DFT results

compound	space group	system	functional	remark	result
moschelite (HgI)	#139	-0.75% axial strain in the [100] direction	r²SCAN+D3(BJ)	-	energy difference ΔE with respect to the unstrained lattice 0.013 meV/atom; uniaxial stress (tension positive) -0.012 GPa
CaCO3	#62	-1% axial strain in the [001] direction	DFT (PBE)	-	energy difference ΔE with respect to the unstrained lattice 0.213 meV/atom; uniaxial stress (tension positive) -0.393 GPa
BiSbS3	C2	+3.6% biaxial strain in the (100) plane	CHGNet 0.3.0 (machine-learned potential)	doubtful: it relaxed to a cell whose proportions differ from the given one's by over 8%	energy difference ΔE with respect to the unstrained lattice 3.436 meV/atom; average in-plane stress (tensile positive) 0.495 GPa
TaMo2Cu2Al6	#8	biaxially strained by +0.8% in the (001) plane	PET-OMat-S (machine-learned potential)	-	energy difference ΔE with respect to the unstrained lattice 0.917 meV/atom; average in-plane stress (tensile positive) 1.218 GPa
ZrCuPb2	#129	biaxially strained by +2.4% in the (001) plane	MACE-MPA-0 (machine-learned potential)	-	energy difference ΔE with respect to the unstrained lattice 7.810 meV/atom; average in-plane stress (tensile positive) 2.278 GPa
TaMo3S8	Imm2	-1% uniaxial strain along [001]	PBE+D3(BJ)	-	energy difference ΔE with respect to the unstrained lattice 1.229 meV/atom; uniaxial stress (tension positive) -2.109 GPa
SnPtS2Se2	-	2D slab, +1.2% in-plane biaxial strain	rVV10	doubtful: it includes the strain energy of another functional's geometry	energy difference ΔE with respect to the unstrained lattice -0.954 meV/atom
SrHF	#216	biaxially strained by -1.5% in the (001) plane	DFT (PBEsol)	-	energy difference ΔE with respect to the unstrained lattice 2.844 meV/atom; average in-plane stress (tensile positive) -1.671 GPa
willemite-II Si3N4	-	uniaxial [111] strain of +2.4%, laterally clamped	MACE-MPA-0 (machine-learned potential)	-	energy difference ΔE with respect to the unstrained lattice 9.114 meV/atom; uniaxial stress (tension positive) 12.19 GPa
WMoS2Se2	Cm	-1% biaxial strain in the (100) plane	DFT (LDA)	-	energy difference ΔE with respect to the unstrained lattice 3.122 meV/atom; average in-plane stress (tensile positive) -2.758 GPa
Li2GaAlO4	C2/m	+3% biaxial strain in the (001) plane, other dimensions held	PET-MAD-S 1.6 (machine-learned potential)	-	energy difference ΔE with respect to the unstrained lattice 14.65 meV/atom; average in-plane stress (tensile positive) 8.688 GPa
Cu2NiSn	#59	+4.5% (001) biaxial strain, out-of-plane dimension fixed	PET-MAD-S 1.6 (machine-learned potential)	-	energy difference ΔE with respect to the unstrained lattice 43.98 meV/atom; average in-plane stress (tensile positive) 10.42 GPa
SnGe3Te4	Cm	-1.5% biaxial strain in the (001) plane, other dimensions held	DFT (PBEsol)	-	energy difference ΔE with respect to the unstrained lattice 4.142 meV/atom; average in-plane stress (tensile positive) -1.604 GPa
YCr5Fe7	#44	biaxially strained by -1% in the (001) plane	PET-OMat-S (machine-learned potential)	-	energy difference ΔE with respect to the unstrained lattice 2.116 meV/atom; average in-plane stress (tensile positive) -2.751 GPa
Cu3Ni	I4/mmm	-1% uniaxial strain along [100]	MEAM (force field)	-	energy difference ΔE with respect to the unstrained lattice 0.324 meV/atom; uniaxial stress (tension positive) -0.887 GPa
pyrite-type PdSe2	-	-1.6% axial strain in the [110] direction	PET-OMAD-S (machine-learned potential)	-	energy difference ΔE with respect to the unstrained lattice 0.808 meV/atom; uniaxial stress (tension positive) -0.891 GPa